KPO₃ (space group Cmc2₁, #36)
functional: PBE
net spin moment: 0.00 μB per atom